Formula & Case & Theory & Remark & Nuclear quadrupole coupling constant C_Q of ¹⁷O [MHz] \\
\hline
amorphous InGaZnO$_4$ quenched at 270 K/ps & O atom (bonded to 3 Ga; 2.89 Å from the defect) at an O vacancy holding one H (charge -1; as H on metal; the missing O was bonded to 2 In and 1 Ga; nearest metals Zn at 1.5 Å, In at 1.9 Å, Zn at 2.1 Å, Zn at 2.6 Å and Ga at 3.0 Å) & HSE06 on r2SCAN geometries & such values missed their lab check; a learned potential made the glass; metals trap two of the electrons, and in HSE06 such forms are almost never as stable as charge +1; includes a lasting rearrangement of the glass; the sign means little, as η is near 1 & -4.11 \\